{"formula": "trigonal WMoSe3Te", "sg": "P-3m1", "case": "substitutional P on the Se site (site 1 of 3), site fraction 1/24", "xc": "HSE06+D3(BJ)", "calculated gap between filled and empty levels [eV]": 0.000}
{"formula": "orthorhombic In3Ga5P2Sb6", "sg": "Pmm2", "case": "neutral Ga antisite on the Sb site (site 3 of 6), 32-atom host supercell", "xc": "DFT-PBEsol", "calculated gap between filled and empty levels [eV]": 0.000}
{"formula": "Sn3S3Se2Te", "sg": "P1", "case": "Bi substituting for Te, 1 in 4", "xc": "SG4", "calculated gap between filled and empty levels [eV]": 0.000}
{"formula": "cubic BaSi2", "case": "substitutional Cs on the Ba site, site fraction 1/16", "xc": "optB88-vdW", "calculated gap between filled and empty levels [eV]": 0.000}
{"formula": "laitakarite (Bi4Se3)", "sg": "R-3m", "case": "W substituting for Bi (3-fold site), 1 in 16", "xc": "DFT (LDA)", "remark": "doubtful: the moment doesn't fit the electron count, so bands are partly filled on this k-mesh", "calculated gap between filled and empty levels [eV]": 0.000}
{"formula": "vacancy-ordered double perovskite Rb2PdI6", "case": "substitutional Ba on the Rb site, site fraction 1/8", "xc": "optB88-vdW", "calculated gap between filled and empty levels [eV]": 0.000}
{"formula": "tetragonal In7GaAs8", "sg": "I-4m2", "case": "substitutional P on the As site (next to 4 In), site fraction 1/16", "xc": "sX-LDA", "calculated gap between filled and empty levels [eV]": 0.121}
{"formula": "Ag2CoAlF7 weberite", "case": "neutral F vacancy (next to 1 Al), 44-atom host supercell", "xc": "r2SCAN50", "calculated gap between filled and empty levels [eV]": 3.495, "net spin moment of the cell [μB]": 11, "largest spin moment on one atom [μB]": 2.787}
{"formula": "tetragonal WMn2Si", "sg": "P4/mmm", "case": "neutral W vacancy, 32-atom host supercell", "xc": "r2SCANh", "remark": "doubtful: the moment doesn't fit the electron count, so bands are partly filled on this k-mesh", "calculated gap between filled and empty levels [eV]": 0.000, "net spin moment of the cell [μB]": 6.25, "largest spin moment on one atom [μB]": 1.732}
{"formula": "In3Ga3As4Sb2", "sg": "Pmm2", "case": "P substituting for Sb (next to 4 In), 1 in 4", "xc": "DFT-PBEsol", "calculated gap between filled and empty levels [eV]": 0.000}
{"formula": "monoclinic Cu2HgSiSe2Te2", "sg": "C2", "case": "substitutional As on the Se site, site fraction 1/8", "xc": "GAM", "calculated gap between filled and empty levels [eV]": 0.000}
{"formula": "orthorhombic PdSe2", "sg": "Pbca", "case": "substitutional Ru on the Pd site, site fraction 1/8", "xc": "DFT-r2SCAN", "calculated gap between filled and empty levels [eV]": 0.000}
{"formula": "tetragonal Rb2CuAuCl6", "sg": "I4/mmm", "case": "neutral Cl antisite on the Au site, 40-atom host supercell", "xc": "DFT-HSE06", "remark": "doubtful", "calculated gap between filled and empty levels [eV]": 0.000, "largest spin moment on one atom [μB]": 0.660}
{"formula": "Cs6Na3Ir3O2Cl16", "sg": "P-1", "case": "far pair", "xc": "DFT-r2SCAN", "calculated gap between filled and empty levels [eV]": 0.702}
{"formula": "orthorhombic InGa2As3", "sg": "C2221", "xc": "PBEsol+D3(BJ)", "calculated gap between filled and empty levels [eV]": 0.163}
{"formula": "monoclinic Na2NiPbO4", "sg": "P2/m", "case": "substitutional F on the O site (next to 3 Na, 2 Ni and 1 Pb), F doping level: 12.5%", "xc": "DFT-HSE06", "calculated gap between filled and empty levels [eV]": 0.000, "net spin moment of the cell [μB]": 4.924, "largest spin moment on one atom [μB]": 1.715}
{"formula": "trigonal Sb3Te2S", "sg": "P-3m1", "case": "neutral Te vacancy (site 1 of 2), 48-atom host supercell", "xc": "r2SCAN+D4", "calculated gap between filled and empty levels [eV]": 0.105}
{"formula": "GeS2", "sg": "I-42d", "case": "Pt substituting for Ge, 1 in 10", "xc": "AM05", "calculated gap between filled and empty levels [eV]": 0.158}
{"formula": "monoclinic RbVP2S7", "sg": "C2", "xc": "DFT-PBEsol", "calculated gap between filled and empty levels [eV]": 0.000}
{"formula": "trigonal Mo4S7Te", "sg": "P3m1", "case": "substitutional In on the Mo site (site 4 of 4), site fraction 1/12", "xc": "HSE06+D3(BJ)", "remark": "doubtful: the moment doesn't fit the electron count, so bands are partly filled on this k-mesh", "calculated gap between filled and empty levels [eV]": 0.000, "net spin moment of the cell [μB]": 2, "largest spin moment on one atom [μB]": 0.402}
{"formula": "trigonal Zn8S4Se3Te", "sg": "P3m1", "xc": "SOGGA", "calculated gap between filled and empty levels [eV]": 0.129}
{"formula": "AgFeI4", "sg": "I-4", "case": "Se substituting for I, 25% Se", "xc": "DFT-PBEsol", "remark": "not the ground state", "calculated gap between filled and empty levels [eV]": 0.000}
{"formula": "tetragonal Ba2In2O5", "sg": "P4/mmm", "case": "substitutional Cd on the In site, site fraction 1/8", "xc": "DFT-PBEsol", "remark": "doubtful: the moment doesn't fit the electron count, so bands are partly filled on this k-mesh", "calculated gap between filled and empty levels [eV]": 0.000}
{"formula": "Ge8SSe6Te", "sg": "P1", "case": "neutral Li interstitial, 32-atom cell", "xc": "DFT-PBEsol", "calculated gap between filled and empty levels [eV]": 0.000}
{"formula": "Zr3S2Se4", "sg": "P3m1", "xc": "GFN1-xTB (tight binding)", "remark": "doubtful: it relaxed to a cell whose proportions differ from the given one's by over 8%", "calculated gap between filled and empty levels [eV]": 0.122}
{"formula": "zinc-blende InSb", "sg": "F-43m", "case": "Hg substituting for In, 1 in 16", "xc": "TPSS", "calculated gap between filled and empty levels [eV]": 0.000}
{"formula": "2H delafossite AgAlO2", "case": "substitutional In on the Ag site, In doping level: 25%", "xc": "DFT-r2SCAN", "calculated gap between filled and empty levels [eV]": 0.070}
{"formula": "rhombohedral RbNa2Au3Bi2", "sg": "R-3m", "case": "substitutional Ba on the Rb site, site fraction 1/4", "xc": "DFT-PBEsol", "calculated gap between filled and empty levels [eV]": 0.000}
{"formula": "rhombohedral Cs2Cu3HfF12", "sg": "R-3m", "xc": "PBEsol+U", "remark": "not the ground state", "calculated gap between filled and empty levels [eV]": 1.796}
{"formula": "trigonal In3Ga5Sb8", "sg": "P3m1", "xc": "DFT-HSE06", "calculated gap between filled and empty levels [eV]": 0.148}
{"formula": "In2Ga3BAs6", "sg": "Pmm2", "case": "neutral In vacancy (site 1 of 2), 24-atom cell", "xc": "DFT-HSE06", "calculated gap between filled and empty levels [eV]": 0.000}
{"formula": "monoclinic Sr2GeO4", "sg": "P21/c", "case": "substitutional Fe on the Ge site, site fraction 1/4", "xc": "DD-r2SCANH", "calculated gap between filled and empty levels [eV]": 3.200, "net spin moment of the cell [μB]": 4, "largest spin moment on one atom [μB]": 3.434}